First-principles data

| formula | space group | theory | remark | energy of formation [eV/atom] | experiment |
|---|---|---|---|---|---|
| Cd1 Se5 Sn4 | No. 87 | DFT (r2SCAN) | doubtful: the cell's symmetry or starting geometry may have kept it from a lower structure | -0.5 | - |
| Au3 Ca1 Ge1 Sn1 | No. 187 | PET-OMat-S (machine-learned potential) | - | -0.3 | - |
| MgZrCo | Cmcm | hybrid DFT (HSE06) | - | 0.0 | - |
| ordered Sr₀.₇₅Ca₀.₂₅Cl₂ | No. 221 | TPSS | - | -2.5 | - |
| iron diphosphide | No. 140 | DFT (LDA) | - | -0.3 | FeP2 (Pnnm): formation enthalpy = -192 kJ/mol (298 K) |
| TiNiAl2 | Cmcm | BEEF-vdW | - | -0.5 | - |
| Al2 As1 In2 Sb3 | No. 156 | PBEsol+SOC | - | -0.1 | - |
| Pt1 S1 Se3 Te2 Zr2 | No. 8 | r²SCAN+D3(BJ) | - | -1.0 | - |
| Pt1 Rh2 W3 | No. 156 | DFT (LDA) | - | 0.0 | - |
| ordered Hf₀.₅Zr₁.₅Hg | No. 99 | r²SCAN+SOC | - | -0.3 | - |
| ZrCu2Ga | P63/mmc | WC | doubtful: it includes the strain energy of another functional's geometry | -0.4 | - |
| Al1 Hf4 Pb1 | No. 97 | hybrid DFT (HSE06) | - | -0.2 | - |